DFT results

Q: What does r2SCAN meta-GGA give for ScMgCo4B4 [P4/mmm]?
A: The shear modulus is 120 GPa and the elastic modulus is 297 GPa.

Task: estimate the r2SCAN meta-GGA result for Li5MgPb3 [P63/mcm].
Answer: shear modulus 18 GPa and elastic modulus 44 GPa

Task: estimate the r2SCAN meta-GGA result for Co5Os11 [P4/mmm].
Answer: shear modulus 222 GPa and elastic modulus 553 GPa

Task: estimate the r2SCAN meta-GGA result for Pb4SeS3 [R-3m].
Answer: shear modulus 31 GPa and elastic modulus 79 GPa

Q: What does r2SCAN meta-GGA give for Rb3InO3 [P21/c]?
A: The shear modulus is 12 GPa and the elastic modulus is 32 GPa.

Q: What does r2SCAN+rVV10 give for Sr4BiO7 [P21]?
A: The shear modulus is 42 GPa and the elastic modulus is 109 GPa.

Q: What does r2SCAN meta-GGA give for Al2HfO5 [Cmcm]?
A: The shear modulus is 85 GPa and the elastic modulus is 220 GPa.

Task: estimate the r2SCAN meta-GGA result for LaScGe [I4/mmm].
Answer: shear modulus 43 GPa and elastic modulus 106 GPa

Task: estimate the r2SCAN+U result for CuTaO3 [C2/m].
Answer: shear modulus 31 GPa and elastic modulus 80 GPa

Task: estimate the r2SCAN meta-GGA result for Sr3GeO5 [I4cm].
Answer: shear modulus 51 GPa and elastic modulus 127 GPa

Q: What does r2SCAN+rVV10 give for PbSc2I2 [R-3m]?
A: The shear modulus is 15 GPa and the elastic modulus is 37 GPa.

Q: What does r2SCAN+rVV10 give for PaMnSi2 [Cmcm]?
A: The shear modulus is 74 GPa and the elastic modulus is 185 GPa.

Task: estimate the r2SCAN+rVV10 result for Mn2Ni [Pnma].
Answer: shear modulus 74 GPa and elastic modulus 185 GPa

Q: What does r2SCAN meta-GGA give for Fe5Al4Si [P4/mmm]?
A: The shear modulus is 100 GPa and the elastic modulus is 249 GPa.

Task: estimate the r2SCAN+rVV10 result for Cu2GaAlTe4 [C2].
Answer: shear modulus 28 GPa and elastic modulus 72 GPa

Q: What does r2SCAN meta-GGA give for YZr3N4 [Cmmm]?
A: The shear modulus is 160 GPa and the elastic modulus is 392 GPa.